Simulation summary

r2SCAN run on Ca2RuIr3Si4 (P-4m2), neutral Ru vacancy, 40-atom cell, from the pure elements finished: formation enthalpy = 1.79 eV
HSEsol run on Sn₅Co₂Lu₄ (C2/m) finished: DOS within ~0.4 eV of EF = 0.393 states/eV per atom
r2SCAN run on CuZrLa (Cmcm) finished: unit-cell edge length a = 3.454 Å, lattice constant b = 16.23 Å, c-axis lattice parameter = 5.056 Å, mass density = 6.883 g/cc, ⟨dNN⟩ = 2.825 Å, shortest nearest-neighbor distance = 2.685 Å
PBEsol run on CrW (Pm3̄m), (110) face, 10.6 Å film finished: work function Φ = 4.87 eV
r2SCAN run on RuLa₃Te (C2/m), substitutional Cl on the Te site, 1 in 6 (remark: doubtful: the cells may differ in a second way, such as a distortion that only some of them made, so their differences needn't come from the stated change) finished: DOS within ~0.4 eV of EF = 0.706 states/eV per atom
r2SCAN run on ordered In₀.₆₂₅Al₀.₃₇₅N (Pm), neutral missing In atom (site 2 of 4), 32-atom cell finished: total spin magnetic moment of the cell = 3 Bohr magnetons, maximum local spin moment = 0.604 Bohr magnetons
r2SCAN run on ordered Si₀.₅Ge₀.₅ (P4₁22), (001) face, 9.7 Å film, hydrogen-capped finished: ionization potential (IP) = 5.07 eV
HSE06 run on SnSb₂Te₄ (R3̄m), substitutional vanadium on the Sb site, 1 in 8 (remark: doubtful: it includes the strain energy of another functional's geometry) finished: substitutional energy = -1.46 eV
HISS+SOC run on SrCaIrPtSn4 (Amm2) finished: theoretical electronic band gap = 0.00 eV
HSE06 run on ordered Sr₀.₅Ca₀.₅N₂ (C2), substitutional Ba on the Sr site, 1 in 4 finished: substitutional energy = 0.04 eV
r2SCAN run on FeRuLa₂Si₄ (Amm2), neutral Fe antisite on the Si site (site 2 of 4), 32-atom cell, from the pure elements (remark: doubtful: it includes the strain energy of another functional's geometry) finished: formation enthalpy = 2.01 eV
r2SCAN run on BiIn₂Pd₄Zr₄Sb (I4̄) finished: formation energy = -0.77 eV atom⁻¹
PET-OMat-S (machine-learned potential) run on AlICl₆ (P2₁), substitutional Te on the I site, 1 in 6 (remark: doubtful: it includes the strain energy of another functional's geometry) finished: substitutional energy = -0.87 eV
MN15 run on zinc telluride (ZnTe) finished: theoretical largest Eg near the Fermi energy = 3.130 eV, theoretical ε(lowest unoccupied) − ε(highest occupied) = 3.130 eV; vs measured: band gap = 2.2 eV (sphalerite)
PBEsol run on TlPdF3 (Pm-3m), neutral Pd vacancy, 40-atom cell finished: DOS within ~0.4 eV of EF = 0.221 states/eV per atom
HSE06 run on Ca3Ni2Ga3 (C2/m), (010) surface, 4.1 Å film finished: theoretical electronic band gap = 0.00 eV
r2SCAN-L run on Ga2S2Te (R-3m), sheet, 1 layer (remark: doubtful: it includes the strain energy of another functional's geometry) finished: formation energy = -0.43 eV atom⁻¹
HSE06 run on ordered Mg₀.₂Hg₀.₈Se (I4̄m2), (100) face, 8.7 Å film finished: ionization potential (IP) = 5.98 eV
PBEsol run on RhRuZr₄ (P4/mmm), neutral missing Rh atom, 24-atom cell, from the pure elements finished: formation enthalpy = 2.37 eV
r2SCAN+D3(BJ)-ATM run on Ga4TeSeS2 (Pm), sheet, 3 layers finished: theoretical electronic band gap = 1.45 eV
LDA run on γ-H₄NI, substitutional Te on the I site, 1 in 8 (remark: doubtful) finished: total spin magnetic moment of the cell = 0.333 Bohr magnetons, maximum local spin moment = 0.229 Bohr magnetons
PET-OMAD-S (machine-learned potential) run on PbZnCa (P6₃mc) finished: cell volume per atom = 24.1 Å³ per atom
PBEsol run on IrV₂Te₆ (C2/m), (100) face, 9.6 Å film finished: DOS within ~0.2 eV of EF = 0.768 states/eV per atom, spin polarization near the Fermi level = 66.59 %, maximum local spin moment = 1.606 Bohr magnetons
HSE06 run on IrRuMnNb (F4̄3m), (110) face, 8.7 Å film finished: theoretical electronic band gap = 0.00 eV
LDA run on ordered Sn₀.₂₅Ge₀.₇₅ (Cmcm), neutral missing Ge atom (next to 2 Ge and 2 Sn), 32-atom cell finished: DOS within ~0.4 eV of EF = 0.223 states/eV per atom
mBEEF run on Mg2AgGaSe4 (I-42m), (100) surface, 6.0 Å film (remark: doubtful: it includes the strain energy of another functional's geometry) finished: surface energy per unit area = 0.64 J/m^2
r2SCAN+rVV10 run on BaLa2FeS5 (I4/mcm) finished: maximum local spin moment = 3.330 Bohr magnetons
r2SCAN run on Zr2PtGa3 (P63/mmc), neutral B interstitial, 36-atom cell, from the pure elements finished: formation enthalpy = 1.83 eV
HSE06 run on Bi₄Sc₂Ba₃ (C2/m), neutral Sc antisite on the Bi site (3-fold site), 27-atom cell, from the pure elements (remark: doubtful: it includes the strain energy of another functional's geometry) finished: formation enthalpy = 3.80 eV
r2SCAN run on Ti3GaCN (P-3m1), neutral Ti vacancy (next to 6 N), 48-atom cell finished: DOS within ~0.4 eV of EF = 0.347 states/eV per atom
r2SCAN run on Ni₄SrO₈ (R3̄m) finished: spin polarization near the Fermi level = 44.49 %
r2SCAN run on Cd₃Mg₂SSe₄ (Imm2), substitutional As on the Se site (next to 1 Cd and 3 Mg), 1 in 12 finished: unit-cell edge length a = 4.282 Å, lattice constant b = 21.35 Å, c-axis lattice parameter = 5.939 Å, average nearest-neighbor distance at the 4-coordinate dopant site = 2.627 Å, relative change in volume per atom = 0.261 %